Computed values

r²SCAN predicts that intermetallic Rh<sub>2</sub>AlSn (No. 123) has an average volume per atom of 15.1 A^3/atom.

r2SCAN+rVV10 gives the cadmium zinc sulfide CdZn<sub>3</sub>S<sub>4</sub> (No. 215) an average volume per atom of 20.7 A^3/atom.

HSE predicts that MgZnO2 (Pna21) has an average volume per atom of 11.9 A^3/atom.

r²SCAN gives La8Sn3BiON2F (P21) an average volume per atom of 29.3 A^3/atom.

HSE predicts that Al16Ti7MoO40 (Pmm2) has an average volume per atom of 10.2 A^3/atom.

r²SCAN predicts that YAl<sub>2</sub>BO<sub>6</sub> (No. 14) has an average volume per atom of 9.6 A^3/atom.

r²SCAN predicts that Pr4Ni25 (P6/mmm) has an average volume per atom of 14.1 A^3/atom.

r2SCANh predicts that the titanium tungsten oxide TiWO<sub>5</sub> (No. 62) has an average volume per atom of 16.6 A^3/atom.

r2SCAN+rVV10 gives the magnesium gallium nitride Mg<sub>3</sub>GaN (No. 221) an average volume per atom of 15.3 A^3/atom.

r2SCAN+rVV10 gives the barium niobium oxide Ba<sub>2</sub>Nb<sub>2</sub>O<sub>7</sub> (No. 62) an average volume per atom of 14.6 A^3/atom.

r²SCAN gives Co4Ga3Ge (R-3m) an average volume per atom of 11.7 A^3/atom.

r²SCAN predicts that Co<sub>3</sub>GeAs<sub>2</sub> (No. 62) has an average volume per atom of 13.0 A^3/atom.

r²SCAN gives NaSr5Zn6O12 (Pmn21) an average volume per atom of 13.6 A^3/atom.

r²SCAN gives the tungsten rhenium silicide WReSi<sub>4</sub> (No. 65) an average volume per atom of 13.2 A^3/atom.

r²SCAN gives BaTiTeO<sub>6</sub> (No. 62) an average volume per atom of 13.1 A^3/atom.

r²SCAN gives Lu7Zr8N16 (R-3m) an average volume per atom of 12.9 A^3/atom.

r2SCAN+rVV10 predicts that Bi<sub>2</sub>ThO<sub>4</sub>I<sub>2</sub> (No. 139) has an average volume per atom of 21.2 A^3/atom.

r2SCANh gives La<sub>8</sub>Ti<sub>7</sub>IrNb<sub>7</sub>MoO<sub>48</sub> (No. 1) an average volume per atom of 12.6 A^3/atom.

HSE predicts that orthorhombic perovskite strontium hafnate (No. 62) has an average volume per atom of 13.7 A^3/atom.

r2SCAN+rVV10 predicts that Sr<sub>4</sub>PtBO<sub>3</sub>N (No. 129) has an average volume per atom of 16.2 A^3/atom.

r²SCAN predicts that Sr<sub>8</sub>Ti<sub>7</sub>SiO<sub>24</sub> (No. 148) has an average volume per atom of 11.7 A^3/atom.

HSE predicts that InGe<sub>3</sub>O<sub>3</sub>N<sub>3</sub> (No. 162) has an average volume per atom of 12.7 A^3/atom.

r²SCAN predicts that the potassium hafnium niobium nitride KHf<sub>4</sub>Nb<sub>2</sub>N<sub>9</sub> (No. 63) has an average volume per atom of 15.7 A^3/atom.

r²SCAN gives Ca3PdN (Pm-3m) an average volume per atom of 21.8 A^3/atom.